Task: estimate the r2SCAN meta-GGA result for CaZrO3 in R-3, no. 148.
Answer: net moment 0.00 μB per atom

Q: What does DFT (PBE) give for Li7Sn in Im-3m, no. 229?
A: The net moment is 0.00 μB per atom.